formula & space group & system & theory & result \\
\hline
cubic Co$_{7}$Mn & Fm$\bar{3}$m & ε$_{biax}$ = +0.5% in the (110) plane & r²SCAN & density of electronic states g(E) within roughly 0.2 eV on either side of the Fermi level 0.587 states/eV per atom; spin polarisation in the vicinity of the Fermi level -53.49 %; max. atomic spin moment m$_{s}$ 3.245 Bohr magnetons \\
Ca2Ir4ZnGe3 & P-4m2 & - & r²SCAN+rVV10 & density of electronic states g(E) within roughly 0.2 eV on either side of the Fermi level 0.329 states/eV per atom \\
monoclinic AsS$_{4}$Ti & P2/m & - & WC & density of electronic states g(E) within roughly 0.2 eV on either side of the Fermi level 0.422 states/eV per atom \\
SrAg₂GeSi & I4mm, no. 107 & - & r²SCAN & density of electronic states g(E) within roughly 0.2 eV on either side of the Fermi level 0.288 states/eV per atom \\
tetragonal Cu$_{2}$RhTi & I4/mmm & ε_[100] = -1.5%, uniaxial & BLYP & density of electronic states g(E) within roughly 0.2 eV on either side of the Fermi level 0.474 states/eV per atom; mean Fermi speed 3.513 10⁵ m/s; elastic strain energy 0.877 meV per atom; uniaxial stress (tension positive) -1.347 GPa \\
orthorhombic Hf$_{2}$OSn & Fdd2 & at 6 GPa & vdW-DF2 & density of electronic states g(E) within roughly 0.2 eV on either side of the Fermi level 0.281 states/eV per atom \\
A15 Cr$_{3}$Ru & - & - & PBEsol+SOC & density of electronic states g(E) within roughly 0.2 eV on either side of the Fermi level 1.434 states/eV per atom \\
hexagonal CrPTi & P$\bar{6}$2m & ε$_{biax}$ = +2.4% in the (0001) plane & MS-B86bl & density of electronic states g(E) within roughly 0.2 eV on either side of the Fermi level 0.490 states/eV per atom; elastic strain energy 17.64 meV per atom; average in-plane stress (tensile positive) 9.345 GPa \\
monoclinic RuSi$_{4}$Zr$_{4}$ & C2/m & applied [010]–[001] shear of +2.4% & GGA-PBEsol & density of electronic states g(E) within roughly 0.2 eV on either side of the Fermi level 0.482 states/eV per atom; elastic strain energy 4.606 meV per atom; shear stress τ 3.655 GPa \\
tetragonal As$_{2}$GaNi$_{7}$ & I4/mmm & ε$_{biax}$ = +2% in the (001) plane & GGA-PBEsol & density of electronic states g(E) within roughly 0.2 eV on either side of the Fermi level 0.559 states/eV per atom; elastic strain energy 4.198 meV per atom; average in-plane stress (tensile positive) 2.188 GPa \\
Sc4Pt2PdNi & R-3m & at 12 GPa & SOGGA11 & density of electronic states g(E) within roughly 0.2 eV on either side of the Fermi level 0.618 states/eV per atom \\
BaCu2InSe3S & Cm & - & HSE & density of electronic states g(E) within roughly 0.2 eV on either side of the Fermi level 0.306 states/eV per atom \\
tetragonal Nb$_{8}$Re & I4/mmm & - & r²SCAN+rVV10 & density of electronic states g(E) within roughly 0.2 eV on either side of the Fermi level 1.105 states/eV per atom \\
orthorhombic AlCuRu & Imma & - & GGA-PBEsol & density of electronic states g(E) within roughly 0.2 eV on either side of the Fermi level 0.833 states/eV per atom; spin polarisation in the vicinity of the Fermi level -16.48 %; max. atomic spin moment m$_{s}$ 0.462 Bohr magnetons \\
tetragonal SiTaTi & I4/mmm & - & GAM & density of electronic states g(E) within roughly 0.2 eV on either side of the Fermi level 0.455 states/eV per atom \\
tetragonal Cu$_{4}$MoPt$_{5}$ & P4/mmm & ε$_{biax}$ = +2% in the (001) plane & SOGGA & density of electronic states g(E) within roughly 0.2 eV on either side of the Fermi level 0.815 states/eV per atom \\